Formula	Space group	Case	Theory	Remark	Result
hexagonal TiCoGe	P6̄2m, hexagonal	under biaxial strain of +0.75% in the (0001) plane	MACE-MPA-0 (machine-learned potential)	-	energy relative to the unstrained cell 0.864 meV/atom; mean in-plane stress, positive in tension 1.304 GPa
trigonal ordered Hf₀.₅Zr₀.₅SSe	P3̄m1, trigonal	uniaxially strained by +1% along [11̄00]	PBE+D3(BJ)	-	energy relative to the unstrained cell 0.823 meV/atom; uniaxial stress, positive in tension 1.201 GPa
orthorhombic FeCo₃	Pmm2, orthorhombic	under biaxial strain of -3% in the (010) plane	SevenNet-l3i5 (machine-learned potential)	-	energy relative to the unstrained cell 14.37 meV/atom; mean in-plane stress, positive in tension -7.223 GPa
cubic ordered Ga₀.₇₅Al₀.₂₅N	P4̄3m, cubic	under biaxial strain of +3% in the (110) plane	LDA	-	energy relative to the unstrained cell 25.66 meV/atom; mean in-plane stress, positive in tension 12.31 GPa
MgZnO2	P-6m2	-0.5% biaxial strain in the (10-10) plane	r²SCAN	-	energy relative to the unstrained cell 0.317 meV/atom; mean in-plane stress, positive in tension -0.883 GPa
trigonal MgZn₂O₃	P3m1, trigonal	under biaxial strain of +0.75% in the (0001) plane	rigid-ion Morse (force field)	-	energy relative to the unstrained cell 0.641 meV/atom; mean in-plane stress, positive in tension 1.142 GPa
monoclinic GeSi₂O₆	C2, monoclinic	under biaxial strain of -0.5% in the (001) plane	r²SCAN	-	energy relative to the unstrained cell 0.346 meV/atom; mean in-plane stress, positive in tension -0.407 GPa
tetragonal BaTiO₃	-	uniaxially strained by -1% along [001]	rigid-ion Morse (force field)	doubtful	energy relative to the unstrained cell 0.532 meV/atom; uniaxial stress, positive in tension -1.359 GPa